Computed values

Within DFT (LDA), Ni₂GeSi [Pmn2₁] (+2% biaxial strain parallel to (001)) is found to have a theoretical band gap E_g of 0.0 eV.
CSi₉ [I4̄] was studied in GLLB-SC, where its theoretical band gap E_g equals 1.4 eV.